When Cu$_2$O containing 10^16 Na atoms/cm³, grown at 1100 °C and anion richness 1 (0 = anion-poor, 1 = anion-rich) is calculated with HSE06 with PBEsol spin-orbit and vibrational shifts, the acceptor level is 0.145 eV.